Simulation summary

formula  space group  case  theory  remark  theoretical energy band gap [eV]  experimental value
TiCu₃  Pm-3m  -  HSE12s  -  0.00  -
BaSrSn₂Se₆  Amm2  -  DFT (PBEsol)  -  0.00  -
MnCu₈  I4/mmm  -  HSE06 hybrid DFT  not the ground state  0.00  -
NaMoCl₆  R-3  -  OFR2  -  0.00  -
SiGe₂P₄  Fd-3m  -  DFT (PBEsol)  -  0.00  -
BeCd₂ZnTe₄  I-4  -  HSE06 hybrid DFT  -  2.24  -
NiPtAs₂  P-3m1  -  DFT-LDA  -  0.00  -
Zr₂Co₃Al  R-3m  -  vdW-DF-cx  -  0.00  -
zinc metatitanate  Cmc2₁  uniaxial ε_[010] = +3%, ε_⊥ = 0  DD-RSH-CAM  -  5.25  unstrained ZnTiO3 (R-3): band gap 3.1 eV
AuNiIn  F-43m  -  rSCAN  -  0.00  -
1T-hafnium disulfide  -  +1.5% [1-100]/[11-20] shear strain  HSE06+D3(BJ)  -  1.82  unstrained HfS2 (P-3m1): band gap 2.0 eV (indirect)
MgV2O6  C2/m  -1.6% biaxial strain in the (001) plane  DD-r2SCANH  doubtful: this method may have relaxed the cell to another structure than the given one  5.28  -
NaLiAu₂Pb₂Te₄  P2  -1% uniaxial deformation along [100]  WC  -  0.75  -
half-Heusler MnRhSb  -  -  r2SCAN meta-GGA  -  0.00  -
K₃Sc₃Se₂STe₃  Cm  -  HSE06 hybrid DFT  -  1.66  -
Na₂BeGeSe₃S  P1  +1.5% biaxial strain parallel to (001), zero out-of-plane strain  DFT (PBEsol)  -  2.07  -